Formula, Method, Remark, "k_ex per path, adatom ↔ surface atom (T = 25 °C) [s⁻¹]", "k_ex per path, adatom ↔ surface atom (T = 100 °C) [s⁻¹]", "k_ex per path, adatom ↔ surface atom (T = 250 °C) [s⁻¹]", "k_ex per path, adatom ↔ surface atom (T = 400 °C) [s⁻¹]"
"W/Cu(100) (single adatom, 3% biaxial tensile strain)", transition-state theory on r2SCAN+rVV10, "not checked against measurements; the adatom is metastable, as it's lower once it enters or rearranges the surface; functionals disagree on its spin; the prefactor is assumed, and may be tenfold off", 5.6e+06, 7.5e+07, 1.4e+09, 7.4e+09
single adatom of Ru on Mo(110) with one quarter of its top-layer sites taken by Ga, transition-state theory on RPBE with r2SCAN+rVV10's prefactor, "not checked against measurements; the added element's arrangement is assumed; the prefactor is assumed, and may be tenfold off", 0.0064, 5.0, 9800, 650000
single adatom of Ru on W(110) with one quarter of its top-layer sites taken by Pb, transition-state theory on r2SCAN+rVV10, "not checked against measurements; the adatom is metastable, as it's lower once it enters or rearranges the surface; the added element's arrangement is assumed; the prefactor is assumed, and may be tenfold off", 2.1e-09, 3.3e-05, 1.9, 860
tantalum adatom on aluminum (111), transition-state theory on PBEsol, "the same calculation in r2SCAN+rVV10 missed its lab check on barriers; the search for paths was incomplete; a saddle lies slightly off the traced path; the prefactor is assumed, and may be tenfold off", 8.7e+08, 6.5e+09, 6.9e+10, 2.8e+11
a single Mo adatom on two layers of pseudomorphic Cu on Ir(111), transition-state theory on RPBE with r2SCAN+rVV10's prefactor, "not checked against measurements; the adatom is metastable, as it's lower once it enters or rearranges the surface; functionals disagree on its spin; the added element's arrangement is assumed; the prefactor is assumed, and may be tenfold off", 770000, 1.7e+07, 5.8e+08, 4.1e+09
single adatom of Mo on Ru(0001) with one quarter of its top-layer sites taken by Sn, transition-state theory on PBEsol, "not checked against measurements; the added element's arrangement is assumed; the prefactor is assumed, and may be tenfold off", 1.9e-21, 8.9e-15, 3.7e-07, 0.0061
single adatom of W on Ta(110) with one quarter of its top-layer sites taken by Sn, transition-state theory on r2SCAN+rVV10, "not checked against measurements; the added element's arrangement is assumed; the prefactor is assumed, and may be tenfold off", 0.00011, 0.25, 1600, 210000